Calculated properties

When an ordered monolayer of the carboxylic acid C7H6O2 (R-COOH → RCOO* + ½ H2, R = phenyl) on clean Ir(111) (coverage 5.24 molecules nm⁻², 2 per surface cell) is calculated with BEEF-vdW on rev-vdW-DF2 geometries (remark: not checked against measurements; a thicker slab probably binds a little more strongly), the monolayer formation energy per molecule from the uncoated substrate and the vapor (negative values favorable) is -0.53 eV.
We ran rev-vdW-DF2 on an ordered monolayer of the carboxylic acid C7H5F9O2 (R-COOH → RCOO* + H*, R = 1H,1H,2H,2H-perfluorohexyl, H* on a surface anion) on bare (0001)-oriented α-Al$_2$O$_3$ substrate (coverage 2.04 molecules nm⁻², 2 per surface cell) (remark: not checked against measurements; includes a rearrangement of the surface; a surface atom has sunk, which raises the work function, and another form may be as low) and found that its monolayer formation energy per molecule from the uncoated substrate and the vapor (negative values favorable) is -2.88 eV and its energy change per unit area on reaction of the gas with the uncoated surface (negative if energy is released) is -5.9 eV/nm².
When an ordered monolayer of the carboxylic acid C7HF5O2 (R-COOH → RCOO* + H*, R = pentafluorophenyl, H* on a surface anion) on bare monoclinic ZrO2(-111) (2.25 molecules per nm², 1 per cell) is calculated with rev-vdW-DF2 (remark: not checked against measurements), the monolayer formation energy per molecule from the uncoated substrate and the vapor (negative values favorable) is -2.67 eV and the energy change per unit area on reaction of the gas with the uncoated surface (negative if energy is released) is -6.0 eV/nm².